[DFT-PBE] orthorhombic tridymite (SiO2) (#20), (110) surface, 13.2 Å film: theoretical band gap Eg = 1.59 eV [experiment: bulk SiO2 (amorphous, fused silica): band gap = 9.0 eV (298 K)]
[DFT (LDA)] TiGeSi (#44), (010) surface, 8.7 Å film: theoretical band gap Eg = 0.00 eV